Calculated properties

Q: What does mBJ give for ScAgS2 (R3m)?
A: The electron effective mass m* is 0.85 m₀.

Task: estimate the DFT (PBE) result for KAg₂PS₄ (No. 121) ((100)-plane biaxial strain: +3%).
Answer: electron effective mass m* 0.24 m₀

Task: estimate the mBJ result for KMgScN₂ (No. 115) (P = 3 GPa).
Answer: electron effective mass m* 0.52 m₀

Q: What does DFT (PBE) give for KSn₂Cl₅ (No. 140) (remark: doubtful)?
A: The electron effective mass m* is 0.53 m₀.

Q: What does GFN1-xTB (tight binding) give for ordered Ge₀.₅Si₂.₅N₄ (No. 82) ((110)-plane biaxial strain: +2%)?
A: The electron effective mass m* is 0.84 m₀.

Q: What does GLLB-SC give for NaLiNb₂O₆ (No. 146)?
A: The electron effective mass m* is 1.38 m₀.

Q: What does rev-vdW-DF2 give for MoSeTe (P63mc)?
A: The electron effective mass m* is 0.60 m₀.

Task: estimate the DFT-LDA result for AgNCO (R3m) (on the lattice of NaNCO).
Answer: electron effective mass m* 0.70 m₀

Task: estimate the DFT-LDA result for SbPN₂Cl₄ (No. 8).
Answer: electron effective mass m* 1.30 m₀

Task: estimate the DFT (PBE) result for SrHfO₃ (No. 74) ((001)-plane biaxial strain: +3%).
Answer: electron effective mass m* 0.59 m₀

Task: estimate the DFT-LDA result for HfGeO₄ (No. 115).
Answer: electron effective mass m* 0.24 m₀

Task: estimate the DFT (PBE) result for Na₂BaMgPNO₈ (No. 143) (+1.2% strain applied along the [112̄0] axis).
Answer: electron effective mass m* 0.63 m₀

Q: What does GFN1-xTB (tight binding) give for ordered WS₁.₂₅Se₀.₇₅ (No. 156) ((0001)-plane biaxial strain: -3%)?
A: The electron effective mass m* is 0.63 m₀.

Task: estimate the DFT (PBEsol) result for SiC (No. 186) ((0001)-plane biaxial strain: +1%).
Answer: electron effective mass m* 0.47 m₀
In experiments on unstrained SiC (alpha, wurtzite, P63mc), the electron mass is 0.6 m_e (300 K).

Task: estimate the DFT-LDA result for Cd₂GeSiO₆ (No. 146).
Answer: electron effective mass m* 0.25 m₀

Q: What does DFT (PBE) give for Ba4Hf2ZrTiO12 (I4mm)?
A: The electron effective mass m* is 0.75 m₀.